Calculated properties

DFT (r2SCAN) predicts that cubic O12 Si3 Sr3 Tb2 (Ia3̄d) (remark: 4f levels left out) has a calculated electronic band gap of 3.9 eV.
r2SCAN+U predicts that FeO (C2/m) has a heat of formation of -1.4 eV per atom. In the lab, FeO (Fm-3m) shows a formation enthalpy of -272 kJ/mol.